DFT results

crystal  space group  system  method  remark  result
amorphous Al2O3 film surface with an areal OH density of 7.2/nm²  -  reaction Mo(C6H6)2 → Mo(C6H6)* + C6H6 at a full inhibitor layer of aniline (bound by aniline + OH* → C6H6N* + H2O; 4.5 per nm²), 1.11 nm² cell  HSE06-D3(BJ)//r2SCAN+rVV10  not checked against measurements; a structure isn't fully relaxed; a surface atom is drawn up, over an unknown barrier; from a constrained structure, not a true saddle; one patch of a glass that a learned potential made; the slab has a lower form  apparent barrier (transition state vs. separated reactants) 9.31 eV; activation barrier relative to the adsorbed state 9.93 eV; increase in TS energy caused by the inhibitor, relative to the uninhibited surface, each at its best site 8.50 eV
tungstenite (S2W)  P63/mmc, #194  Na-for-W substitution  DD-RSH-CAM  -  closest sodium–sulfur distance, charge state 0 2.53 Å; off-center distance of the Na dopant, charge state 0 0.04 Å; closest sodium–sulfur distance, charge state -1 2.53 Å; off-center distance of the Na dopant, charge state -1 0.01 Å
3C-SiC (F-43m) with Te on 3.12% of the C sites (1.5×10²¹ cm⁻³)  -  periodic array of neutral dopants, at the undoped r2SCAN lattice, no spin-orbit coupling  r²SCAN  not checked against measurements  change in energy with doping of the lowest level arising from valence band edge splitting -0.776 eV; Bloch spectral weight of the lowest level of the split VBM 10 %; energy of the second-lowest VBM-derived level in the doped crystal relative to the undoped VBM 0.052 eV; Bloch spectral weight of the second level of the split VBM in order of increasing energy 88 %
system of two uncharged F atoms in free space  -  lowest electronic state found, head-on collision, by centre-of-mass energy  scalar-relativistic MP2  not checked against measurements  apsis of the collision at 3000 eV 0.1561 Å
one tantalum atom on an unsupported 1T-phase ZrS2 monolayer with one sulfur vacancy on the upper side  -  where it lands from above  r2SCAN+rVV10  this method missed its lab check  atom height above the monolayer mid-plane 2.13 Å
clean TiN(100) slab  -  N atom (bonded to H and 2 C) of intact adsorbed imidazole, coverage 0.86 per nm²  RPBE ΔSCF on r2SCAN+rVV10 geometries  its lab check passed, but had no case like this; the hole is probably overscreened in this small cell; a charge-transfer final state, so the main line may lie higher  N 1s core-electron binding energy (CEBE) from E_F on a scale anchored to one measured line 401.73 eV; nitrogen 1s core-electron binding energy shift (ΔCEBE) from the same level in the substrate 4.51 eV
hydroxylated monoclinic ZrO2(-111), with 4.5 bridging OH per nm²  -  reaction Ru(chd)(CO)3 → RuC9H8O3* (in which its C bonds to the surface's O; Ru(chd)(CO)3 = tricarbonyl(1,3-cyclohexadiene)ruthenium), 1.33 nm² cell  HSE06-D3(BJ)//r2SCAN+rVV10  not checked against measurements  reaction energy with the products still adsorbed, referenced to the separated reactants -0.71 eV
Hf0.5Zr0.5O2 in the antipolar Pbca phase with Ge substituting on 6.25% of cation sites and uncompensated V_O on 1.56% of O sites  -  stress-free, one quasi-random Hf15Zr15Ge2O63 cell  r2SCAN+rVV10  -  average Bader charge of Ge 1.93 e; average Bader charge of Hf 2.73 e; average Bader charge of Zr 2.69 e; average Bader charge of O -1.35 e
NO adsorption on the bare alpha-quartz SiO2(0001) slab capped by siloxane bridges  -  coverage 0.70 per nm², intact  r2SCAN+rVV10  -  Bader net charge on the adsorbed molecule or its fragments 0.00 e; shift in the local vacuum level above the surface upon adsorption 0.02 eV; modulus of the adsorbate's Hirshfeld-projected spin magnetic moment 0.99 Bohr magnetons
monoclinic OsSi2  C2/m, #12  r2SCAN structure, axes b < c < a  LAK + Boltzmann transport with a constant mean free path  not checked against measurements; its Fermi surface is small, so slight doping could change this greatly; it has a gap, or nearly one, in some functional, so may be no metal  relative resistivity change in a transverse magnetic field (orbital effect, averaged over three axes, B times mean free path of 100 T nm) 2.2 %; relative resistivity change in a transverse magnetic field (orbital effect, averaged over three axes, B times mean free path of 1000 T nm) 120 %; longitudinal Lorentz-force magnetoresistance Δρ/ρ_0 (three-axis mean, B × mean free path = 100 T nm) 0.64 %; longitudinal Lorentz-force magnetoresistance Δρ/ρ_0 (three-axis mean, B × mean free path = 1000 T nm) 11 %
polar o-HfO2 with 6.25% of the cations replaced by Nd and 1.56% of the O sites left vacant as compensation  -  (111) film at 0% biaxial strain, one quasi-random Hf30Nd2O63 cell, single domain, axis 1 the long one and 3 along the polarization as counted from fluorite  r2SCAN+rVV10  -  clamped-ion piezoelectric constant e33 0.58 C m⁻²; internal-strain part of the piezoelectric stress constant e33 -2.02 C m⁻²; unrelaxed-ion elastic constant C33 439 GPa
monoclinic Al7InN8  Cm, #8  Fe interstitial, an ordered alloy  HSE06  a lower state may be missing; this method missed its lab check on levels  E_ZPL (hole capture, initial charge 0) 3.73 eV; lattice reorganization energy λ (h⁺ capture, initial q = 0) 0.79 eV; vertical emission energy for radiative hole capture by the 0 state 2.94 eV; PL FWHM (300 K, hole capture, initial charge 0) 0.59 eV
Sr/Mo co-substituted Pca2₁ ZrO2 (Sr on 6.25% of cation sites, Mo on 6.25% of cation sites)  -  stress-free, one quasi-random Zr28Sr2Mo2O64 cell, single domain, axis 1 the long one and 3 along the polarization as counted from fluorite  GGA-PBEsol  not checked against measurements; uncertain, as one strain is very soft; functionals disagree widely  piezoelectric coefficient d33 -4.4 pm/V
N vacancy near the interface of Si3N4 on the polar faces of Al0.25Ga0.75N  -  1.4 Å into the amorphous Si3N4 from interface 2, the N face, (000-1), of Al0.25Ga0.75N against Si3N4, total charge +2, reaction: H in the N vacancy → the vacancy + H on a nearby anion  r²SCAN  one path at one site in one model; only H's modes are counted; not checked against measurements  zero-point energy contribution to the forward reaction barrier for hydrogen (¹H) -0.115 eV; ΔZPE of the forward barrier for D -0.081 eV; zero-point vibrational energy correction to the reverse activation barrier, ordinary hydrogen (¹H) -0.188 eV; ZPE correction to the reverse activation energy (D) -0.133 eV; ΔE_ZPE (reaction, H) 0.073 eV; zero-point energy correction to the reaction energy, with deuterium 0.051 eV
junction of amorphous HfO2 and amorphous SiO2 between TiN(001) slabs with its oxygen content raised by 1.7 atoms per square nanometer  -  Ti atom (bonded to 1 O at 1.89 Å and 6 N at 2.05 to 2.34 Å; bonded to the added O; 2.1 Å into the electrode from the electrode's outer plane against the amorphous HfO2) at interstitial O (3.2 Å into the electrode from the electrode's outer plane against the amorphous HfO2) in a stack  PBEsol ΔSCF on r2SCAN geometries  atoms' shifts narrowly missed their lab check; one small model of the interface  BE(Ti 2p3/2) from the Fermi level after calibration against a single measured line 455.76 eV; Ti 2p CLS vs. the average BE in the defect-free electrode interior 0.19 eV; initial-state contribution to the Ti 2p core-level shift relative to the mean line position inside the electrode without the defect 0.11 eV; Ti 2p CLS, final-state part (ref. electrode interior mean, no defect) 0.08 eV
beta-N4Si3  P63/m, #176  Sb-for-N substitution, on the N site with 3 Si neighbours at a mean 1.74 Å, net spin 1 μB at charge +1 and 0 μB at charge 0  DD-r2SCAN  it has rearranged away from the named sites; one charge is never the lowest (negative U); such values missed their lab check  lattice relaxation energy in charge state +1, starting from the relaxed structure of charge state 0 1.20 eV; Huang–Rhys factor in charge state +1, starting from the geometry of charge state 0 23; ħΩ (charge +1, +1/0 configuration coordinate) 46 meV; lattice relaxation energy in charge state 0, starting from the relaxed structure of charge state +1 1.34 eV; Huang–Rhys factor in charge state 0, starting from the geometry of charge state +1 26; ħΩ (charge 0, +1/0 configuration coordinate) 46 meV
the gas-phase ion-pair formation e⁻ + CHFCl → CFCl⁺ + H⁻ + e⁻  -  -  PBE0-D3(BJ)//ωB97X-D3(BJ)  not checked against measurements  0 K thermochemical limit for the reaction 12.70 eV
amorphous oxide of In and Zn in the atomic ratio 1:3  -  Zn atom (bonded to 3 O; to 4 O without the defect; 1.85 Å from the defect) at an O vacancy (charge 0; the missing O was bonded to 2 In and 2 Zn; nearest metals Zn at 1.6 Å, Zn at 1.8 Å, In at 1.9 Å, In at 2.8 Å and Zn at 2.9 Å)  r²SCAN  not checked against measurements; a learned potential made the glass; with the core hole its sign may differ  Zn 1s binding energy shift without final-state effects, relative to the Zn average in the defect-free film 0.62 eV; Zn 1s binding energy shift in the initial-state approximation, relative to the same atom without the defect 0.93 eV
ZrN  Fm-3m  Ag migration by the vacancy mechanism, on N's site, paired with a vacancy of N, rich limits set by the pure elements or spontaneous vacancies, ignoring other compounds  RPBE on r2SCAN geometries  the same calculation in r2SCAN missed its lab check; diffusion in real samples may be far faster  diffusion activation energy at the equilibrium vacancy concentration under Zr-rich conditions 2.97 eV; diffusion activation energy at the equilibrium vacancy concentration under N-rich conditions 4.94 eV
atomic H adsorbed on Mo(110) precovered with 1.8 CH2CHCH2 per nm²  -  1.12 nm² cell  rev-vdW-DF2  -  net adsorbate charge (Bader partitioning of the electron density) -0.47 e; ΔΦ_ads -0.01 eV; highest harmonic wavenumber of the adsorbate 1142 1/cm
amorphous In-Ga-Zn oxide (In:Ga:Zn = 4:1:1)  -  O atom (neighbours Ga at 1.94 Å (which has 5 O), Zn at 2.05 Å (4 O), In at 2.21 Å (5 O), In at 2.23 Å (6 O); 2.57 Å from the defect) at an O vacancy (charge +2; the missing O was bonded to 3 In and 1 Zn; nearest metals Zn at 2.1 Å, In at 2.4 Å, In at 2.7 Å, In at 2.8 Å and Ga at 3.2 Å)  r2SCAN with half a core hole  such values missed their lab check; a learned potential made the glass; includes a lasting rearrangement of the glass  O K-edge NEXAFS onset shift referenced to the same atom without the defect -0.22 eV; ΔE_centroid (O K-edge XAS, relative to the same atom without the defect) -0.03 eV
gas-phase dissociative ionization e⁻ + Ni(MeCp)H → Ni(MeCp) + H⁺ + 2 e⁻  -  -  B2GP-PLYP-D3(BJ)//ωB97X-D3(BJ)  not checked against measurements  0 K thermochemical limit for the reaction 15.83 eV
monoclinic GaInO4Zn  P2/m, #10  Mn-for-Ga substitution, Ga and Zn ordered in rows, charge +1, spin 3/2, about Cs symmetry, nucleus: In with 6 O at 2.13 to 2.26 Å, 3.62 Å from the atom with the most spin, mean of 2 alike  DD-PBE0 on HSE06 geometries  -  Voronoi spin population of the atom 0.003 electrons
adsorbed CHC on Hf/N-terminated HfN(100)  -  -  rev-vdW-DF2  the program warned about an electronic state  smallest bond length between C of the adsorbate and Hf of the surface 2.23 Å; carbon–carbon bond length in the adsorbate 1.29 Å; C–H bond distance in the adsorbate 1.09 Å